According to HSEsol, Ag5CdBeAl5Te12 (space group #5) has a net magnetic moment of 0.00 μB/atom.

According to r2SCAN, Pr2CoRu3Si4 (space group P-4m2) has a bulk modulus of 136 GPa.

At the r2SCAN level, HfMn2Pt3Sb3 (space group #44) shows a formation energy of -0.75 eV/atom.

According to r2SCAN, a (221)-oriented surface of K3VO4 (space group #198) (remark: perhaps lowered by a distortion) has a surface energy of 0.38 J/m2.

According to r2SCAN+U+rVV10, a (001)-oriented surface of Mo9O23F8 (space group #8) has a surface energy of 0.21 J/m2.

According to a learned potential, on a structure that the potential relaxed and DFT didn't, GeSb6 (space group R-3m) has a volume by a learned potential, on a structure that it relaxed and DFT didn't of 27.04 Å³ per atom, a formation energy by a learned potential, on a structure that it relaxed and DFT didn't of 0.085 eV per atom and an energy above rivals by a learned potential, on a structure that it relaxed and DFT didn't of 85 meV per atom.

According to r2SCAN+rVV10, LaInS2 (space group #194) has a formation energy of -1.61 eV/atom.

At the r2SCAN level, Y3Ge2Sb (space group #59) shows a net magnetic moment of 0.00 μB/atom.

According to r2SCAN, a (103)-oriented surface of BaCu2Si2 (space group #139) has a surface energy of 0.48 J/m2.

At the r2SCAN level, a H interstitial defect in Y3Sc3Ni2 (space group #26) shows a binding energy of one added H atom of 0.95 eV, a volume that one added H atom takes up of 2.2 Å³ and a change of the cell's net moment with one H atom added of -0.74 μB.

According to r2SCAN, Hf25Pd3Ge12 (space group #162) has a net magnetic moment of 0.00 μB/atom.

According to r2SCAN, Pd5Se2 (space group #15) has a formation energy of -0.20 eV/atom.

According to r2SCAN, a (112)-oriented surface of Sc2Pt2SnSb (space group #115) has a work function of 4.05 eV.

At the r2SCAN level, Pt15MoS16 (space group #12) shows a net magnetic moment of 0.00 μB/atom.

At the HSE06 level, Cs2LiAlAs2 (space group #115) shows a theoretical band gap of 1.14 eV.

At the r2SCAN level, CoRh2Zn (space group #123) shows a largest atomic moment of 2.40 μB, a magnetisation of 0.82 T, a size of the spin polarisation at Fermi level of 67 % and a lead of parallel spins over the best other order of 9 meV per magnetic atom.

At the r2SCAN with the RPA's correction level, a neutral O vacancy in CsTaTeO6 (space group Imma) shows an energy of a vacancy of O with the RPA's correction of 2.64 eV.

At the r2SCAN+rVV10 level, NaAgAl2(CO3)2(OH)4 (space group #12) shows a shear modulus of 24 GPa and a Young's modulus of 65 GPa.

At the r2SCAN level, NaPd2 (space group #194) shows a net magnetic moment of 0.00 μB/atom.

According to HSEsol, K3La(O2)3 (space group #198) has a volume of 15.4 Å³/atom.

According to r2SCAN, a neutral vacancy on the Ti sublattice in Rh2TiIn (space group #139) has a change of the net moment by a vacancy of 0.00 μB.

According to r2SCAN, Ca2PtSi (space group #63) has a formation energy of -0.84 eV/atom.

According to r2SCAN, Si5As6O25 (space group #2) has a theoretical band gap of 3.46 eV.

At the r2SCAN level, Y2Co14B (space group #136) (elements: metals) shows an energy of the cheapest swap of two unlike atoms of 1.62 eV.

At the r2SCAN+rVV10 level, Ag2SnBr4 (space group #139) shows a formation energy of -0.56 eV/atom.

According to HSE06, stibiocolumbite (NbSbO4) has a theoretical band gap of 3.73 eV. As measured, it has a band gap of 3.12 eV (powder).

According to r2SCAN, a (110)-oriented surface of Ta2NbRu (space group #225) has a work function of 4.50 eV.

According to r2SCAN, NaLi11Cu6Sn5Ge (space group P3m1) has a shear modulus of 34 GPa and a Young's modulus of 85 GPa.

At the r2SCAN+rVV10 level, a (0001)-oriented surface of Ti2MoTe2S4 (space group #166) shows a surface energy of 0.16 J/m2.

At the r2SCAN level, Sc2Nb2F13 (space group #1) shows a theoretical band gap of 0.05 eV.

At the r2SCAN level, Ba3(O2)4 (space group Pmma) shows a net magnetic moment of 0.00 μB/atom.

At the HSE06 level, SrZrN2 (space group R-3m) shows a theoretical least direct gap of 1.73 eV and a theoretical band gap with spin-orbit coupling of 1.15 eV.